First-principles data

PBE+D3(BJ) predicts that a (110)-oriented tetragonal BaSrBiCl surface (P4/mmm, no. 123) (film thickness 13.2 Å) (remark: doubtful: it includes the strain energy of another functional's geometry) has a surface energy γ of 0.3 J/m^2.

PBE gives a (110)-oriented chalcopyrite magnesium germanium phosphide surface (film thickness 8.2 Å) a surface energy γ of 0.7 J/m^2.

PBE gives a (010)-oriented orthorhombic Ga₂AlNAs₂ surface (Imm2, no. 44) (film thickness 7.7 Å) a surface energy γ of 0.5 J/m^2.

r2SCAN gives a (0001)-oriented hexagonal Sr₃CrN₃ surface (P6₃/m, no. 176) (film thickness 5.3 Å) (remark: doubtful: it includes the strain energy of another functional's geometry) a surface energy γ of 0.7 J/m^2.

In the lab, the (110) surface of GaP (F-43m) shows a surface energy of 1.9 J/m² (zinc-blende, (110) face). MACE-MPA-0 (machine-learned potential) gives the (110) surface of zinc-blende GaP (F-43m) (3.9 Å film) a surface energy γ of 0.7 J/m^2.

Experiment gives Cd (phase not stated) a mean surface energy of 0.675 J/m² (563 to 573 K). r2SCAN gives the (0001) surface of hcp Cd (P63/mmc) (7.9 Å film) (remark: doubtful: it includes the strain energy of another functional's geometry) a surface energy γ of 0.3 J/m^2.

r²SCAN+D4 predicts that a (112̄0)-oriented wurtzite magnesium telluride surface (film thickness 9.2 Å) (remark: doubtful: it includes the strain energy of another functional's geometry) has a surface energy γ of 0.4 J/m^2.

r2SCAN gives a (111)-oriented L12 MnPt₃ surface (Pm3̄m, no. 221) (film thickness 6.8 Å) (remark: doubtful: it includes the strain energy of another functional's geometry) a surface energy γ of 1.8 J/m^2.

PET-OMAD-S (machine-learned potential) predicts that the (001) surface of InTe (Fm-3m) (6.3 Å film) has a surface energy γ of 0.2 J/m^2.

As measured, Pd (fcc, Fm-3m) has a mean surface energy of 2.1 J/m². PET-OMat-S (machine-learned potential) predicts that a (001)-oriented cubic palladium surface (Fm3̄m, no. 225) (film thickness 13.8 Å) has a surface energy γ of 1.5 J/m^2.

PBE predicts that a (112̄0)-oriented rhombohedral HfSiC₂ surface (R3m, no. 160) (film thickness 8.3 Å) has a surface energy γ of 1.4 J/m^2.

PBEsol predicts that a (112̄0)-oriented trigonal Ga₂AlAsSb₂ surface (P3m1, no. 156) (film thickness 4.2 Å) has a surface energy γ of 0.5 J/m^2.

PBEsol gives a (112̄0)-oriented rhombohedral CeTiS₂ surface (R3̄m, no. 166) (film thickness 5.6 Å) a surface energy γ of 1.1 J/m^2.

revPBE predicts that a (001)-oriented alpha-strontium disilicide surface (film thickness 6.5 Å) (remark: doubtful: it includes the strain energy of another functional's geometry) has a surface energy γ of 0.8 J/m^2.

SevenNet-0 (machine-learned potential) gives a (101̄0)-oriented hexagonal Si₂CGe surface (P6₃mc, no. 186) (film thickness 14.7 Å) a surface energy γ of 0.4 J/m^2.

PET-MAD-S 1.6 (machine-learned potential) gives the (001) surface of rock-salt HfN (Fm-3m) (11.3 Å film) a surface energy γ of 1.4 J/m^2.